Simulation summary

At the r2SCAN+rVV10 level, CsSb in I4/mmm shows an electric field gradient Vzz at the Sb site of -43.76 10²¹ V/m² and a highest nuclear quadrupole resonance frequency of ¹²¹Sb of 168.43 MHz.